{"formula": "Co2PdSn4", "sg": "R-3m", "xc": "DFT-r2SCAN", "sizes of spin moments (with spin-orbit coupling, Co) [μB]": 0.32}
{"formula": "RbZnPuTe3", "sg": "Cmcm", "xc": "r2SCAN+rVV10", "sizes of spin moments (with spin-orbit coupling, Pu) [μB]": 4.80, "net spin moment (with spin-orbit coupling) [μB per formula unit]": 4.87}
{"formula": "Sc3VPt12", "sg": "P4/mmm", "xc": "DFT-r2SCAN", "sizes of spin moments (with spin-orbit coupling, V) [μB]": 1.31}
{"formula": "KUPuBr6", "sg": "P-31c", "xc": "r2SCAN+U", "sizes of spin moments (with spin-orbit coupling, U) [μB]": 2.72, "sizes of spin moments (with spin-orbit coupling, Pu) [μB]": 5.36, "net spin moment (with spin-orbit coupling) [μB per formula unit]": 8.76}
{"formula": "Li3MnSbO6", "sg": "C2", "xc": "r2SCAN+U", "sizes of spin moments (with spin-orbit coupling, Mn) [μB]": 2.63}
{"formula": "Ni2Pd3Pt3", "sg": "Pmmm", "xc": "DFT-r2SCAN", "sizes of spin moments (with spin-orbit coupling, Ni) [μB]": 1.04, "sizes of spin moments (with spin-orbit coupling, Pd) [μB]": 0.23, "sizes of spin moments (with spin-orbit coupling, Pt) [μB]": 0.28, "net spin moment (with spin-orbit coupling) [μB per formula unit]": 3.40}
{"formula": "ZnNpO4", "sg": "Cmmm", "xc": "r2SCAN+U", "sizes of spin moments (with spin-orbit coupling, Np) [μB]": 0.86}
{"formula": "PuBr2Cl4", "sg": "C2/m", "xc": "r2SCAN+rVV10", "sizes of spin moments (with spin-orbit coupling, Pu) [μB]": 3.73, "net spin moment (with spin-orbit coupling) [μB per formula unit]": 3.86}
{"formula": "TlFeSbF6", "sg": "P1", "xc": "r2SCAN+U", "sizes of spin moments (with spin-orbit coupling, Fe) [μB]": 3.37, "net spin moment (with spin-orbit coupling) [μB per formula unit]": 4.00}
{"formula": "LaTiSb2", "sg": "P4/nmm", "xc": "r2SCAN+rVV10", "sizes of spin moments (with spin-orbit coupling, Ti) [μB]": 0.98}
{"formula": "Rb5Te2I2", "sg": "Cmce", "xc": "r2SCAN+rVV10", "sizes of spin moments (with spin-orbit coupling, Te) [μB]": 0.33, "net spin moment (with spin-orbit coupling) [μB per formula unit]": 0.97}
{"formula": "Ba4SrSn3O12", "sg": "Im-3m", "xc": "DFT-r2SCAN", "sizes of spin moments (with spin-orbit coupling, O) [μB]": 0.17, "net spin moment (with spin-orbit coupling) [μB per formula unit]": 2.00}
{"formula": "Na4Np3VS8", "sg": "R-3m", "xc": "DFT-r2SCAN", "sizes of spin moments (with spin-orbit coupling, Np) [μB]": 3.23, "sizes of spin moments (with spin-orbit coupling, V) [μB]": 2.45, "net spin moment (with spin-orbit coupling) [μB per formula unit]": 7.61}
{"formula": "VW2Mn5B2", "sg": "P4/mbm", "xc": "DFT-r2SCAN", "sizes of spin moments (with spin-orbit coupling, V) [μB]": 0.77, "sizes of spin moments (with spin-orbit coupling, W) [μB]": 0.23, "net spin moment (with spin-orbit coupling) [μB per formula unit]": 2.79}
{"formula": "Hf10FeSb5", "sg": "I422", "xc": "DFT-r2SCAN", "sizes of spin moments (with spin-orbit coupling, Fe) [μB]": 2.57}
{"formula": "CrCmTeO6", "sg": "P-31c", "xc": "r2SCAN+U", "sizes of spin moments (with spin-orbit coupling, Cr) [μB]": 2.42, "sizes of spin moments (with spin-orbit coupling, Cm) [μB]": 6.28, "net spin moment (with spin-orbit coupling) [μB per formula unit]": 3.84}
{"formula": "CrFeIr2", "sg": "Pmmm", "xc": "DFT-r2SCAN", "sizes of spin moments (with spin-orbit coupling, Cr) [μB]": 2.52, "sizes of spin moments (with spin-orbit coupling, Fe) [μB]": 3.10}
{"formula": "Gd2Cu(SO4)2(TeO3)2", "sg": "P-1", "xc": "r2SCAN+U", "sizes of spin moments (with spin-orbit coupling, Gd) [μB]": 6.84, "sizes of spin moments (with spin-orbit coupling, Cu) [μB]": 0.72, "net spin moment (with spin-orbit coupling) [μB per formula unit]": 14.94}
{"formula": "NaPuSn2Cl8", "sg": "P-1", "xc": "r2SCAN+rVV10", "sizes of spin moments (with spin-orbit coupling, Pu) [μB]": 4.54, "net spin moment (with spin-orbit coupling) [μB per formula unit]": 4.86}
{"formula": "TlMnAuCl6", "sg": "C2", "xc": "r2SCAN+U+rVV10", "sizes of spin moments (with spin-orbit coupling, Mn) [μB]": 4.38}
{"formula": "Y4CoTe", "sg": "Pnma", "xc": "DFT-r2SCAN", "sizes of spin moments (with spin-orbit coupling, Co) [μB]": 1.30}
{"formula": "GdYO2Te", "sg": "I4mm", "xc": "DFT-r2SCAN", "sizes of spin moments (with spin-orbit coupling, Gd) [μB]": 6.82}
{"formula": "KNpTiO5", "sg": "C2/c", "xc": "DFT-r2SCAN", "sizes of spin moments (with spin-orbit coupling, Np) [μB]": 1.65, "net spin moment (with spin-orbit coupling) [μB per formula unit]": 1.89}
{"formula": "BaScAu", "sg": "P4/nmm", "xc": "DFT-r2SCAN", "sizes of spin moments (with spin-orbit coupling, Sc) [μB]": 0.19}